{"compound": "clean Ru(0001)", "system": "reaction SiH2Cl* → SiH2* + Cl* (further dissociation; following SiH2Cl2 → SiH2Cl* + Cl*; the grafted Si is bonded to three Ru of the surface), 1.01 nm² cell", "method": "transition-state theory on rev-vdW-DF2//r2SCAN+rVV10", "remark": "not checked against measurements; a ligand had already left the adsorbed group, unlike in the equation; the starting fragment isn't quite the equation's", "log₁₀ of the first-order rate constant for barrier crossing at 100 °C, in s⁻¹": 8.8, "log₁₀ of the first-order rate constant for barrier crossing at 200 °C, in s⁻¹": 9.1, "log₁₀ of the first-order rate constant for barrier crossing at 300 °C, in s⁻¹": 9.3, "log₁₀ of the first-order rate constant for barrier crossing at 400 °C, in s⁻¹": 9.5}
{"compound": "amorphous SiO2 with a surface OH concentration of 4.1 per nm²", "system": "reaction O-H* + Si(nPr)(OMe)3 → O-Si(OMe)3* + C3H8 (first ligand exchange), 1.45 nm² cell", "method": "transition-state theory on ωB97M-V//r2SCAN+rVV10", "remark": "r2SCAN+rVV10 missed its lab check on barriers; one patch of a glass that a learned potential made", "log10 k (s⁻¹) for barrier crossing from the adsorbed state, 100 °C": -17.4, "log10 k (s⁻¹) for barrier crossing from the adsorbed state, 200 °C": -11.0, "log10 k (s⁻¹) for barrier crossing from the adsorbed state, 300 °C": -6.9, "log10 k (s⁻¹) for barrier crossing from the adsorbed state, 400 °C": -4.0}
{"compound": "H-Ge(110) surface with each top Ge atom singly terminated", "system": "etch step (*Ge)(*GeH)2GeH + H2O(g) + H2O(g) → (*GeH)2GeH(OH) + *GeH + H2O(g) (H2O breaking the Ge-Ge back bond, with a second H2O as the proton's relay), 1.36 nm² cell", "method": "transition-state theory on HSE06-D3(BJ)//r2SCAN+rVV10 with a ωB97M-V cluster correction", "remark": "r2SCAN+rVV10 missed its lab check on barriers", "log₁₀ of the surface reaction rate constant k (s⁻¹) from the adsorbed state at 25 °C": -22.2, "log₁₀ of the surface reaction rate constant k (s⁻¹) from the adsorbed state at 250 °C": -8.8, "log₁₀ of the surface reaction rate constant k (s⁻¹) from the adsorbed state at 600 °C": -1.8}
{"compound": "otherwise Cl-covered Si(001)-2×1", "system": "reaction PH2C(CH3)3(g) → PHC(CH3)3* + H* (dissociative adsorption) at the two atoms of one dimer (bare Si and bare Si), 2.36 nm² cell", "method": "transition-state theory on HSE06-D3(BJ)//r2SCAN+rVV10 with a ωB97M-V cluster correction", "remark": "r2SCAN+rVV10 missed its lab check on barriers", "log10 k (s⁻¹) for barrier crossing from the adsorbed state, 400 °C": 4.0, "log10 k (s⁻¹) for barrier crossing from the adsorbed state, 600 °C": 6.1, "log10 k (s⁻¹) for barrier crossing from the adsorbed state, 800 °C": 7.4, "log10 k (s⁻¹) for barrier crossing from the adsorbed state, 1000 °C": 8.3}